Calculated properties

We ran GGA-PBEsol on Sr substituting for Ba (9-fold site) in Ba3Hf2O7 (No. 139) (on 1 of 6 sublattice sites) and found that its substitutional energy is 0.10 eV.

When Sr3AlO (No. 221) is calculated with r2SCAN-L, the DOS near EF (about ±0.4 eV) is 0.691 states/eV per atom.

When a neutral O vacancy (next to 1 Ag, 2 Pt and 1 Sc) in ScAgPtO4 (No. 74) (28 atoms per supercell, pure elements as reference) is calculated with GGA-PBEsol, the defect formation enthalpy ΔHf is 2.19 eV.

We ran HSE on In substituting for Ge (site 2 of 8) in Co3Ni5Ge8 (No. 6) (on 1 of 16 sublattice sites) and found that its DOS near EF (about ±0.4 eV) is 0.234 states/eV per atom.

When MgRu2Sn2(1 0 0) (No. 127) (11.2 Å thick film) is calculated with r²SCAN, the work function φ is 4.40 eV.

When a film, in (101) orientation, of Fe8N (~8 Å thick, outermost Fe replaced by Al) is calculated with HSE, the magnetization M is 2.19 μB/atom.

When HgZn2SSe2(0 1 0) (No. 44) (4.0 Å thick film) is calculated with PET-OMat-S (machine-learned potential), the surface energy σ is 0.19 J m⁻².

We ran r2SCAN+rVV10 on a neutral S-on-Te antisite defect (next to 3 Bi) in Ge2Bi2STe4 (No. 160) (36-atom simulation cell) and found that its average outward breathing displacement of the defect's nearest neighbours is -0.047 Å and its largest atomic shift in the host crystal is 0.087 Å.